DFT results

| Crystal | System | Functional | Remark | Vertical transition level for charge 0 to +1 above the VBM of 4H-SiC [eV] | Structural relaxation energy after vertical charging, q = 0 to q = +1 [eV] | Mass-weighted atomic displacement on charge capture or emission, ΔQ (+1/0) [amu^½ Å] |
|---|---|---|---|---|---|---|
| interstitial H near the SiO2/4H-SiC interfaces on both polar faces (model 3) | 0.1 Å into the amorphous SiO2 from interface 2, the C face, (000-1), of 4H-SiC against SiO2, bonded to 1 C at charge +1, bonded to 1 Si at charge -1 | DFT-HSE06 | one site in one model; a metastable level; this method missed its lab check; includes rebonding | 0.30 | 2.74 | 7.4 |